First-principles data

Cr4BiSe8 in R-3m, rhombohedral, V_{Se} (q = 0) (site 1 of 2), periodic cell with 26 atoms by DFT (PBEsol) => density of states within about 0.4 eV of the Fermi level 0.417 states/eV per atom, spin polarisation near the Fermi level 77.17 %, net spin moment of the cell 24.06 μB, largest spin moment on one atom 3.086 μB
Mg2Zn3S5 in I-4m2, tetragonal, (100) facet, slab thickness = 5.8 Å by HSE06 hybrid DFT => calculated band gap 3.42 eV